First-principles data

O vacancy near the interface of an amorphous HfO2 layer on a WSe2 monolayer, 3-coordinate site (bonded to Hf) in a-HfO2, 2.5 Å away from interface 1, electron chemical potential at the single-layer WSe2 VBM, O2 molecules as reservoir by HISS (remark: one site in one model; not checked against measurements) => formation energy (charge +1) 4.98 eV, formation energy (charge 0) 6.62 eV
CHC(O)CCHC adsorbed on Ir(100) by RPBE//rev-vdW-DF2 (remark: the same calculation in rev-vdW-DF2 missed its lab check) => formation energy (against CH4(g), H2O(g) and H2(g)) 6.84 eV
near-interfacial oxygen vacancy in the Al2O3/Ge(001) system, 0.6 Å into the amorphous Al2O3 from interface 2, the lower (001) face of Ge against Al2O3, at a site bonded to 1 Al + 2 Ge, Fermi level at the VBM of Ge, against O2 molecules by HISS (remark: one site in one model; includes a wider rearrangement of the stack; not converged with the cell's size; not checked against measurements) => formation energy (charge -2) 6.14 eV
CoCl adsorbed on Al/Co-terminated CoAl(110) precovered with 5.5 C2H5 per nm², 0.91 nm² cell by optB88-vdW//rev-vdW-DF2 (remark: the same calculation in rev-vdW-DF2 missed its lab check on clean surfaces; the program warned about an electronic state; the search may have missed a lower arrangement of the layer) => formation energy (against Co(s), HCl(g) and H2(g)) -0.39 eV, change in adsorption energy from the clean surface (positive if weaker) 0.27 eV
V_C near the interface of SiO2 on the polar faces of 4H-SiC, model 3, 3.8 Å into the 4H-SiC from interface 1, the Si face, (0001), of 4H-SiC against SiO2, at a site bonded to 4 Si, Fermi level at the VBM of 4H-SiC, against graphite by HSE06 (remark: one site in one model; not checked against measurements) => formation energy (charge +2) 1.80 eV, formation energy (charge +1) 3.06 eV, formation energy (charge 0) 4.47 eV, formation energy (charge -1) 7.16 eV, formation energy (charge -2) 9.89 eV
H* on Al-terminated Al3Ta(110) with I preadsorbed at a coverage of 2.9 nm⁻², lateral cell area: 1.4 nm² by optB88-vdW//rev-vdW-DF2 (remark: the same calculation in rev-vdW-DF2 missed its lab check on clean surfaces) => formation energy (against H2(g)) -0.26 eV, change in adsorption energy from the clean surface (positive if weaker) -0.31 eV
CH2CHCH2 adsorbed on Ni-terminated δ-Ni2Si(100) (axes b < a < c) precovered with 5.7 SiCl per nm², 1.05 nm² cell by optB88-vdW//rev-vdW-DF2 (remark: the same calculation in rev-vdW-DF2 missed its lab check on clean surfaces; the layer rearranges into a higher form than its reference, and a lower one may exist) => formation energy (against CH4(g) and H2(g)) 2.31 eV, change in adsorption energy from the clean surface (positive if weaker) 0.36 eV
near-interface O interstitial at Al2SiO5 on GaN(0001), 1.3 Å into the amorphous Al2SiO5 from interface 2, the N face, (000-1), of GaN against Al2SiO5, bonded to 2 Al + 1 Si at charge +2, bonded to 3 Al at charge -2, Fermi level at the VBM of GaN, against O2 molecules by r2SCAN (remark: one site in one model; includes a wider rearrangement of the stack; its depth differs with its charge; not checked against measurements) => formation energy (charge -2) 1.91 eV
CH2OH on Me-amd-precovered Ru(0001) (3.1 Me-amd/nm²), 1.59 nm² cell, Me-amd: N,N'-dimethylacetamidinate by rev-vdW-DF2 (remark: this method missed its lab check on clean surfaces) => formation energy (against CH4(g), H2O(g) and H2(g)) 1.25 eV
Cu(P(CH3)3)Cp adsorbed on Cu(111) by RPBE//rev-vdW-DF2 (remark: the same calculation in rev-vdW-DF2 missed its lab check) => formation energy (against Cu(P(CH3)3)Cp(g)) 0.12 eV
CCHCHCC(ads) on RuAl(110) with Al/Ru termination by r²SCAN+rVV10//rev-vdW-DF2 (remark: the same calculation in rev-vdW-DF2 missed its lab check; the slab's lower magnetic state isn't used) => formation energy (against CH4(g) and H2(g)) 6.20 eV
Rh(PF3)2 on the Si-terminated RhSi(011) surface (MnP type, axes b < a < c) with a precoverage of 12.6 Si per nm², lateral cell area: 1.58 nm² by optB88-vdW//rev-vdW-DF2 (remark: the same calculation in rev-vdW-DF2 missed its lab check on clean surfaces; the search may have missed a lower arrangement of the layer) => formation energy (against Rh(s), HF(g), PH3(g) and H2(g)) -5.88 eV, change in adsorption energy from the clean surface (positive if weaker) 0.15 eV
interstitial O near the interface of amorphous La2O3 on amorphous SiO2, 5.3 Å into the amorphous La2O3 from interface 1, bonded to 3 La + 1 O at charge +2, bonded to 4 La at charge -2, Fermi level at the VBM of amorphous La2O3, against O2 molecules by HSE06 (remark: one site in one model; includes a wider rearrangement of the stack; the defect moves or rebonds away from this site; not checked against measurements) => formation energy (charge -2) 2.96 eV
a Si vacancy near the interface of SiO2 on Si(111), 3.8 Å into the Si from interface 2, at a site bonded to 4 Si, Fermi level at the VBM of Si, against Si by HSE06 (remark: one site in one model; the defect moves or rebonds away from this site; not checked against measurements) => formation energy (charge +2) 3.03 eV
SiH2I adsorbed on a silicon-terminated TaSi2(10-12) slab precovered with 6.5 iodine atoms per nm², lateral cell area: 1.53 nm² by rev-vdW-DF2 (remark: this method missed its lab check on clean surfaces; the surface itself rearranges; the layer rearranges into a higher form than its reference, and a lower one may exist; the search may have missed a lower arrangement of the layer) => formation energy (against SiH4(g), HI(g) and H2(g)) -0.30 eV, change in adsorption energy from the clean surface (positive if weaker) 1.47 eV
SiHCl2 adsorbed on Si-terminated IrSi(011) (axes b < a < c) precovered with 4.4 PF3 per nm², lateral cell area: 1.57 nm² by r²SCAN+rVV10//rev-vdW-DF2 (remark: the same calculation in rev-vdW-DF2 missed its lab check on clean surfaces) => formation energy (against HCl(g), SiH4(g) and H2(g)) -2.26 eV